Simulation summary

1. GaZnTlS4(001) (space group I-4): r2SCAN+rVV10 semi-local DFT ionization potential (IP) 5.28 eV, electron affinity at the semilocal level 3.78 eV
2. CdCl2 (cadmium chloride) (space group P-3m1), (0001) facet: r2SCAN+rVV10 semi-local DFT ionization potential (IP) 8.33 eV, electron affinity at the semilocal level 4.14 eV
3. Na2PbHg3Cl12 (space group C2/m), (001) surface: r2SCAN+rVV10 semi-local DFT ionization potential (IP) 7.89 eV, electron affinity at the semilocal level 6.06 eV
4. PbKOF(001) (space group P4/nmm): r2SCAN+rVV10 semi-local DFT ionization potential (IP) 4.81 eV, electron affinity at the semilocal level 1.57 eV